Simulation summary

Si2H6* → SiH3SiH2* + H* on a CoSi(100) slab (Co/Si-terminated) with a preadsorbed Cp coverage of 1.9 nm⁻², slab area 1.56 × 10⁻¹⁴ cm² per cell by harmonic transition-state theory on r²SCAN+rVV10//rev-vdW-DF2 (remark: the same calculation in rev-vdW-DF2 missed its lab check on clean surfaces' barriers; the slab's lower magnetic state isn't used) → log10 of the backward rate constant in site⁻¹ s⁻¹ at 300 °C and unit coverages 6.8, log10 γ (reaction probability per gas-phase collision with the surface, no blocking by the layer, 300 °C) 0.0
reaction Si2H6* → 2 SiH3* on Rh(211) precovered with 1.7 hfac per nm², 1.78 nm² cell, hfac: hexafluoroacetylacetonate by harmonic transition-state theory on RPBE//rev-vdW-DF2 (remark: an adsorbed state may be short-lived; the layer has a lower arrangement that the search missed; the layer rearranges into a higher form than its reference, and a lower one may exist; the search may have missed a lower arrangement of the layer; the path may rise further; only an estimate, as no saddle converged) → log10 of the backward rate constant in site⁻¹ s⁻¹ at 300 °C and unit coverages -28.2
elementary step Al(C2H5)3Cl* + RuCl3* → Al(C2H5)2Cl* + Ru(C2H5)Cl3* on Al/Ru-terminated RuAl(110) by harmonic transition-state theory on optB88-vdW//rev-vdW-DF2 (remark: the same calculation in rev-vdW-DF2 missed its lab check on barriers; the barrier may be far too high, as the path may not begin at the reactant's lowest pose; no saddle, as the path falls straight to the products) → log10 of the backward rate constant in site⁻¹ s⁻¹ at 300 °C and unit coverages -2.6
the reaction Si3H8* → SiH3SiHSiH3* + H* on Si-terminated C54-TiSi2(111) precovered with 3.7 N(CH3)2 per nm², 1.36 nm² cell by harmonic transition-state theory on optB88-vdW//rev-vdW-DF2 (remark: the same calculation in rev-vdW-DF2 missed its lab check on clean surfaces' barriers; the surface itself rearranges; the layer rearranges into a higher form than its reference, and a lower one may exist) → log10 of the backward rate constant in site⁻¹ s⁻¹ at 300 °C and unit coverages 7.3